Simulation summary

## TaIr3Al2 (P4/mmm)
revTPSS results
DOS near EF (about ±0.2 eV): 0.259 states/eV per atom

## triclinic AgCuGa2SeSTe2 (#1)
MS2 results
remark: doubtful: it includes the strain energy of another functional's geometry
mixing energy relative to AgCuGa2Se2Te2 and AgCuGa2S2Te2 in the C2 structure: -0.509 meV/atom

## Hf2ZrTiSe8 (P3m1)
HSE06+D3(BJ) results
calculated energy band gap: 0.37 eV

## CaCuO2 (Cmmm)
hybrid DFT (HSE06) results
DOS near EF (about ±0.4 eV): 0.144 states/eV per atom

## BaSr2NiS2O2 (P1)
DFT (r2SCAN) results
volume per atom: 23.2 Å³/atom

## hexagonal WPd3 (#194)
MACE-MPA-0 (machine-learned potential) results
C44: 67.44 GPa
νH: 0.330
polycrystalline longitudinal elastic wave velocity vl: 4.837 km s⁻¹
isotropic aggregate VS: 2.435 km s⁻¹
Debye temperature ΘD from the average sound velocity: 327.7 K

## tetragonal Sc2MnAgC (#123), +1.5% uniaxial strain along [001], other dimensions held
DFT (PBEsol) results
DOS near EF (about ±0.4 eV): 0.706 states/eV per atom
highest Gamma-point phonon wavenumber of the calculated cell: 707.4 cm^-1
largest local magnetic moment (spin contribution): 2.237 μ_B
strain energy: 2.497 meV/atom
σ (uniaxial, tension positive): 3.705 GPa

## rhombohedral CaMg3Ge8 (#166)
vdW-DF2 results
E_form: -0.14 eV/atom

## trigonal W3MoSe2Te6 (#156), +2.4% uniaxial strain along [1-100]
DFT (PBEsol) results
calculated energy band gap: 0.27 eV

## monoclinic Rb2Zn2OSe2 (#12)
DFT (PBEsol) results
bulk modulus K: 31 GPa

## triclinic Pt3Se6S2 (#1)
DFT (r2SCAN) results
mean separation ⟨d⟩ between sulfur and its 3 closest neighbors: 2.420 Å

## monoclinic SnPbGe4S2Te4 (#8)
MS0 results
calculated lowest direct band-gap energy E_dir: 0.709 eV

## monoclinic Pb2Sn2Se2TeS (#8), +1.6% uniaxial strain along [010]
DFT (LDA) results
calculated lowest direct band-gap energy E_dir: 0.156 eV

## Pd2AgAs (Fm-3m)
DFT (PBEsol) results
remark: without LO-TO splitting
highest phonon wavenumber at q = 0 (without LO–TO splitting): 179 cm^-1

## trigonal BiTeF (#156)
rVV10 results
orientationally averaged effective hole mass (harmonic average): 0.418 mₑ
Hill shear modulus: 15.21 GPa
polycrystalline Young's modulus (Hill): 40.10 GPa
C11: 91.02 GPa
C12: 38.21 GPa

## triclinic Rb3LuBrCl5 (#1)
DFT (PBEsol) results
lowest Γ-point phonon frequency excluding acoustic modes (imaginary reported as negative): 25.68 cm^-1
ε∞ (isotropic average): 2.598
polarization-averaged long-wavelength refractive index: 1.612